Crystal	Space group	System	Method	Remark	Result
AgMg2GaTe4	I-42m	-	G₀W₀@r²SCAN	-	G₀W₀ onset energy for fast impact ionization by hot electrons 6.19 eV; computed Eg (G0W0, as used in the ionization rates) 2.57 eV; G0W0 onset of fast hole-initiated impact ionisation 5.8 eV; hot-electron lifetime 15 eV above the conduction band edge (G0W0) 0.54 fs
ilmenite-type CuVO3	R-3	(20-25) surface	r2SCAN	-	γ_surf 0.61 J/m2
Y4CuI5	C2/m	-	HSE06	-	formation energy per atom -1.13 eV per atom
PbSi3	P-4m2	-	r²SCAN+rVV10	only rough, in a semimetal	intermediate-to-maximum principal plasma frequency ratio 0.94